{"compound": "tetragonal BeCu2SiTe4", "space_group": "I-42m", "method": "HSE06", "electron effective mass m* [m_e]": 0.26}
{"compound": "Ta3RuN4", "space_group": "P-3m1", "system": "on the lattice of Mo3RuN4", "method": "r²SCAN", "phonon contribution to the basal-plane electrical resistivity at room temperature [μΩ cm]": 45.84, "phonon-limited resistivity along the c axis at room temperature [μΩ cm]": 289.7, "electron-phonon mass enhancement parameter λ": 1.480, "electron mean free path at room temperature [nm]": 3.127}
{"compound": "orthorhombic In2GaBP4", "space_group": "Pmm2", "method": "PET-OMAD-S (machine-learned potential)", "volume [Å³ per atom]": 20}
{"compound": "orthorhombic Y2Fe4Si3Ge", "space_group": "Amm2", "system": "under biaxial strain of -1.2% in the (001) plane", "method": "r²SCAN", "volume [Å³ per atom]": 15}
{"compound": "trigonal In2Ga2Sb3As", "space_group": "P3m1", "system": "under biaxial strain of +1.5% in the (0001) plane", "method": "PET-MAD-S 1.6 (machine-learned potential)", "volume [Å³ per atom]": 31}
{"compound": "Ga2SeS2", "space_group": "Cm", "method": "HSE06", "Γ-point frequency of the computational cell's topmost phonon branch [cm-1]": 425.6, "ΔE_mix vs. Cm Ga2S3 and Cm Ga2Se3 [meV atom⁻¹]": 4.549}
{"compound": "monoclinic ZnC4H4O4", "space_group": "C2", "method": "HSE06", "calculated direct band gap [eV]": 7.094}
{"compound": "cubic FrCsAgScCl6", "space_group": "F-43m", "method": "PBEsol+SOC", "volume [Å³ per atom]": 28}
{"compound": "rhombohedral B4N2PAs", "space_group": "R3m", "system": "uniaxial [11-20] strain of +0.8%", "method": "r²SCAN", "remark": "without LO-TO splitting", "highest optical phonon frequency at Γ [cm-1]": 1087}
{"compound": "monoclinic HfTeSe", "space_group": "C2/m", "system": "pressurized to 2 GPa", "method": "r2SCAN+D3(BJ)", "lowest Γ-point phonon frequency excluding acoustic modes (imaginary reported as negative) [cm-1]": 60.48}
{"compound": "trigonal V4Te7Se", "space_group": "P3m1", "method": "r2SCAN+D3(BJ)", "volumetric mass density [g/cm3]": 6.543, "⟨dNN⟩ [Å]": 2.608, "lattice constant a [Å]": 7.367, "unit cell dimension c [Å]": 6.350, "mean Te–neighbor distance (3 nearest neighbors) [Å]": 2.715, "mean Se–neighbor distance (3 nearest neighbors) [Å]": 2.462}
{"compound": "rhombohedral Pd3S2", "space_group": "R32", "method": "PBEsol", "volume [Å³ per atom]": 17}
{"compound": "tetragonal LuLi2GaS4", "space_group": "I-4", "method": "r²SCAN", "lowest Γ-point phonon frequency excluding acoustic modes (imaginary reported as negative) [cm-1]": 91.61, "⟨ε∞⟩": 4.261, "orientationally averaged refractive index in the long-wavelength limit": 2.064, "optical anisotropy Δn (ne − no)": 0.051}
{"compound": "rhombohedral Sr2AsCl", "space_group": "R-3m", "system": "under biaxial strain of +1% in the (0001) plane", "method": "r²SCAN", "remark": "without LO-TO splitting", "highest optical phonon frequency at Γ [cm-1]": 164}
{"compound": "tetragonal SrMo2Ge2C", "space_group": "P4/mmm", "method": "HSE06", "calculated band gap [eV]": 0.0}
{"compound": "cubic Sr3AsBr3", "space_group": "Pm-3m", "method": "r²SCAN", "electron effective mass m* [m_e]": 0.41}